DFT results

Formula	System	Theory	Remark	Result
amorphous Ga-Zn oxide (Ga:Zn = 5:1)	Ga atom (bonded to 4 O at 1.81 to 1.91 Å), defect-free, quenched sample 7	HSE06 on r2SCAN geometries	such values missed their lab check; a learned potential made the glass	quadrupole interaction constant C_Q of the ⁷¹Ga nucleus -23.9 MHz
amorphous ternary oxide containing gallium and zinc in a mole ratio of 2 to 1	Ga atom (bonded to 4 O; 3.28 Å from the defect) at interstitial H (charge +1; as a hydroxyl; nearest metals Ga at 2.4 Å, Zn at 2.4 Å, Ga at 2.6 Å, Ga at 3.1 Å and Ga at 3.3 Å)	HSE06 on r2SCAN geometries	such values missed their lab check; a learned potential made the glass	quadrupole interaction constant C_Q of the ⁷¹Ga nucleus -9.1 MHz
amorphous ternary oxide containing indium and gallium in a mole ratio of 3 to 1	Ga atom (bonded to 4 O; 3.69 Å from the defect) at interstitial H (charge -1; as H on metal; nearest metals In at 1.7 Å, In at 2.1 Å, In at 2.9 Å, Ga at 3.0 Å and In at 3.6 Å)	HSE06 on r2SCAN geometries	such values missed their lab check; a learned potential made the glass; usually not the lowest form at this charge; includes a lasting rearrangement of the glass	quadrupole interaction constant C_Q of the ⁷¹Ga nucleus -21.9 MHz
amorphous ternary oxide containing gallium and zinc in a mole ratio of 1 to 1	Ga atom (bonded to 4 O at 1.79 to 1.88 Å), quenched sample no. 7, free of defects	r2SCAN	such values missed their lab check; a learned potential made the glass	quadrupole interaction constant C_Q of the ⁷¹Ga nucleus -18.7 MHz; quadrupolar asymmetry 0.68
amorphous ternary oxide containing indium and gallium in a mole ratio of 1 to 2	Ga atom (bonded to 4 O; 3.61 Å from the defect) at an O vacancy holding one H (charge -1; as H on metal; the missing O was bonded to 2 Ga; nearest metals Ga at 1.4 Å, Ga at 1.7 Å, Ga at 2.6 Å, In at 2.9 Å and In at 3.5 Å)	LAK on r2SCAN geometries	such values missed their lab check; a learned potential made the glass; metals trap two of the electrons, and in HSE06 such forms are almost never as stable as charge +1	quadrupole interaction constant C_Q of the ⁷¹Ga nucleus 14.4 MHz
amorphous In-Ga-Zn oxide (In:Ga:Zn = 10:1:1)	Ga atom (neighbours O at 1.80, 1.83 and 1.86 Å; H at 1.59 Å; nearest metal Ga at 3.03 Å; 1.59 Å from the defect) at an O vacancy holding two H (charge 0; as two H on metals; the missing O was bonded to 2 Ga and 1 Zn; nearest metals Ga at 1.6 Å, Ga at 2.1 Å, Zn at 2.1 Å, Ga at 3.2 Å and In at 3.5 Å)	HSE06 on r2SCAN geometries	such values missed their lab check; a learned potential made the glass; includes a lasting rearrangement of the glass	quadrupole interaction constant C_Q of the ⁷¹Ga nucleus 9.8 MHz; quadrupolar asymmetry 0.84
amorphous InGaZnO_x (In/Ga/Zn molar ratio 1/1/2)	Ga atom (bonded to 4 O at 1.80 to 1.89 Å) (the 3rd highest in coupling of 3 such), quenched sample no. 8, free of defects	HSE06 on r2SCAN geometries	such values missed their lab check; a learned potential made the glass	quadrupole interaction constant C_Q of the ⁷¹Ga nucleus -20.1 MHz
amorphous InGaZnO_x (In/Ga/Zn molar ratio 3/2/1)	Ga atom (bonded to 5 O; 2.65 Å from the defect) at an O vacancy (charge 0; the missing O was bonded to 1 In, 2 Ga and 1 Zn; nearest metals In at 1.6 Å, Ga at 1.6 Å, Ga at 2.7 Å, Zn at 3.1 Å and Ga at 3.2 Å)	r2SCAN	such values missed their lab check; a learned potential made the glass; the structure isn't a minimum in HSE06	quadrupole interaction constant C_Q of the ⁷¹Ga nucleus 27.5 MHz; quadrupolar asymmetry 0.28
amorphous ternary oxide containing indium and gallium in a mole ratio of 1 to 5	Ga atom (bonded to 4 O; 3.87 Å from the defect) at an O vacancy holding one H (charge -1; as H on metal; the missing O was bonded to 3 Ga; nearest metals Ga at 1.7 Å, Ga at 1.8 Å, Ga at 2.2 Å, In at 3.2 Å and Ga at 3.4 Å)	LAK on r2SCAN geometries	such values missed their lab check; a learned potential made the glass; metals trap two of the electrons, and in HSE06 such forms are almost never as stable as charge +1	quadrupole interaction constant C_Q of the ⁷¹Ga nucleus 20.4 MHz
amorphous Ga2O3 (a-Ga2O3)	Ga atom (bonded to 6 O; 2.33 Å from the defect) at interstitial H (charge +1; as a hydroxyl; nearest metals Ga at 2.3 Å, Ga at 2.4 Å, Ga at 2.7 Å, Ga at 2.7 Å and Ga at 3.0 Å)	r2SCAN	such values missed their lab check; a learned potential made the glass	quadrupole interaction constant C_Q of the ⁷¹Ga nucleus -17.0 MHz; quadrupolar asymmetry 0.72
amorphous InGaZnO_x (In/Ga/Zn molar ratio 2/3/1)	Ga atom (bonded to 4 O; to 5 O without the defect; 2.63 Å from the defect) at an O vacancy with one H 2.9 Å away (charge -1; as H on metal; the missing O was bonded to 2 In and 2 Ga; the metals nearest to the vacant site are Zn at 0.9 Å, In at 2.2 Å, In at 2.4 Å, Ga at 2.6 Å and Zn at 3.4 Å)	HSE06 on r2SCAN geometries	such values missed their lab check; a learned potential made the glass; metals trap two of the electrons, and in HSE06 such forms are almost never as stable as charge +1	quadrupole interaction constant C_Q of the ⁷¹Ga nucleus 22.0 MHz
amorphous InGaZnO_x (In/Ga/Zn molar ratio 1/3/6)	Ga atom (bonded to 4 O; 3.26 Å from the defect) at an O vacancy (charge +2; the missing O was bonded to 2 Ga and 2 Zn; nearest metals Zn at 2.1 Å, Ga at 2.5 Å, Zn at 2.5 Å, Ga at 3.3 Å and Ga at 3.3 Å)	r2SCAN	such values missed their lab check; a learned potential made the glass; includes a lasting rearrangement of the glass	quadrupole interaction constant C_Q of the ⁷¹Ga nucleus 9.3 MHz; quadrupolar asymmetry 0.70
amorphous phase of InGaZnO4 (270 K/ps quench)	Ga atom (with a share of the trapped electrons; neighbours O at 1.86, 1.86 and 1.87 Å; nearest metal Zn at 2.53 Å; 1.71 Å from the defect) at an O vacancy with one H 2.1 Å away (charge -1; as H on metal; the missing O was bonded to 1 Ga and 3 Zn; the metals nearest to the vacant site are Ga at 1.7 Å, Zn at 1.8 Å, Zn at 2.0 Å, Zn at 2.6 Å and Zn at 2.7 Å)	LAK on r2SCAN geometries	such values missed their lab check; a learned potential made the glass; it may ionize in a larger cell; metals trap two of the electrons, and in HSE06 such forms are almost never as stable as charge +1; includes a lasting rearrangement of the glass; the sign means little, as η is near 1	quadrupole interaction constant C_Q of the ⁷¹Ga nucleus 6.0 MHz; quadrupolar asymmetry 0.83
amorphous InGaZnO_x (In/Ga/Zn molar ratio 3/1/1)	Ga atom (bonded to 4 O; 3.21 Å from the defect) at interstitial H (charge -1; as a hydroxyl; nearest metals In at 2.4 Å, In at 2.7 Å, In at 2.7 Å, In at 3.0 Å and Ga at 3.2 Å)	LAK on r2SCAN geometries	such values missed their lab check; a learned potential made the glass; the structure isn't a minimum in HSE06; it may ionize in a larger cell; metals trap two of the electrons, and in HSE06 such forms are almost never as stable as charge +1; the sign means little, as η is near 1	quadrupole interaction constant C_Q of the ⁷¹Ga nucleus -19.8 MHz
amorphous ternary oxide containing indium and gallium in a mole ratio of 1 to 1	Ga atom (bonded to 5 O; to 4 O without the defect; 2.49 Å from the defect) at interstitial H (charge +1; as a hydroxyl; nearest metals Ga at 2.5 Å, In at 2.6 Å, Ga at 2.6 Å, Ga at 2.7 Å and In at 2.8 Å)	HSE06 on r2SCAN geometries	such values missed their lab check; a learned potential made the glass; includes a lasting rearrangement of the glass	quadrupole interaction constant C_Q of the ⁷¹Ga nucleus 17.6 MHz
amorphous ternary oxide containing gallium and zinc in a mole ratio of 1 to 2	Ga atom (bonded to 4 O; 3.52 Å from the defect) at an O vacancy with one H 4.0 Å away (charge -1; as H on metal; the missing O was bonded to 1 Ga and 2 Zn; the metals nearest to the vacant site are Zn at 1.4 Å, Zn at 1.7 Å, Ga at 2.1 Å, Ga at 3.1 Å and Zn at 3.2 Å)	r2SCAN	such values missed their lab check; a learned potential made the glass; metals trap two of the electrons, and in HSE06 such forms are almost never as stable as charge +1	quadrupole interaction constant C_Q of the ⁷¹Ga nucleus 14.5 MHz; quadrupolar asymmetry 0.44